DFT results

M-phase (P21/c) HfO2 (111) film with 5 layers of metal ions and vacuum on both sides, 4 × (O → 2 F) per face per cell, cell area 49 Å²
functional: r2SCAN+rVV10
remark: not checked against measurements
average bond length of 3-fold coordinated surface O: 2.05 Å
average Bader charge of 3-fold coordinated surface O: -1.27 e
average bond length of 4-fold coordinated surface O: 2.21 Å
average Bader charge of 4-fold coordinated surface O: -1.35 e

a free-standing (110) film of 8 cation layers cut from monoclinic (P21/c) Hf0.5Zr0.5O2, Hf and Zr in alternate planes, with 2 H2O taken up on each face per 38 Å² cell
functional: r2SCAN+rVV10
remark: not checked against measurements
average bond length of 3-fold coordinated surface O: 2.10 Å
average Bader charge of 3-fold coordinated surface O: -1.31 e
mean OH–cation bond distance for surface OH with 1 cation neighbour: 2.08 Å
⟨q_Bader⟩ of μ_1-OH at the surface: -0.70 e
average M–OH bond length for surface OH coordinated to 2 cations: 2.19 Å
avg. OH Bader charge (at the surface, bound to 2 cations): -0.70 e

a free-standing (11-20) film of 5 cation layers cut from hexagonal (P-3m1) La2O3, indexed on a 3.9 × 3.9 × 6.1 Å cell, bare
functional: r2SCAN+rVV10
remark: not checked against measurements
average bond length of 3-fold coordinated surface O: 2.36 Å
average Bader charge of 3-fold coordinated surface O: -1.37 e
average bond length of 4-fold coordinated surface O: 2.50 Å
average Bader charge of 4-fold coordinated surface O: -1.40 e

M-phase (P21/c) ZrO2 (-111) film with 5 layers of metal ions and vacuum on both sides, H2O adsorbed on both faces, 6 per 44 Å² on each
functional: r2SCAN+rVV10
remark: not checked against measurements
average bond length of 3-fold coordinated surface O: 2.13 Å
average Bader charge of 3-fold coordinated surface O: -1.32 e
average bond length of 4-fold coordinated surface O: 2.19 Å
average Bader charge of 4-fold coordinated surface O: -1.36 e
mean OH–cation bond distance for surface OH with 1 cation neighbour: 2.16 Å
⟨q_Bader⟩ of μ_1-OH at the surface: -0.69 e